{"formula": "(100)-oriented Si0.5Ge0.5 with a bare surface (tilted dimers, p(2×2) superstructure)", "case": "C atom (in C8H13Pt; bonded to H and 2 C; C-C 1.37 to 1.42 Å) of reacted Pt(MeCp)Me3 (split into C8H13Pt (on Ge and Si) and CH3 (on Si)), adsorption density 0.82 nm⁻²", "xc": "r2SCAN ΔSCF on r2SCAN+rVV10 geometries", "remark": "not checked against measurements; one random arrangement of the alloy; other products may be lower", "initial-state part of the C 1s shift (relative to C bonded to H, 2 C and Pt in gaseous Pt(MeCp)Me3, C-C 1.43 Å, C-Pt 2.33 Å) [eV]": 0.81}